compound, symmetry, case, method, volume [A^3/atom]
Ba2ZrS4, Pnma, spin polarisation off, r²SCANh, 30.3
InGa3N4, P-43m, -, DFT-r2SCAN, 12.3